Within PET-MAD-S 1.6 (machine-learned potential), Mo5WN3 (P3m1) is found to have a lowest optical phonon at the zone centre (negative if imaginary) of 58.04 cm⁻¹.